When C_Si at the Σ11 (113)[1-10] symmetric tilt grain boundary in CaF2-type CoSi2 (X_Si substitutional at the GB, distance to GB plane 2.1 Å, one X atom per 0.94 nm²) is calculated with r2SCAN meta-GGA (remark: not checked against measurements), the segregation energy relative to a substitutional site in bulk CoSi2 (negative = favorable segregation) is -0.19 eV.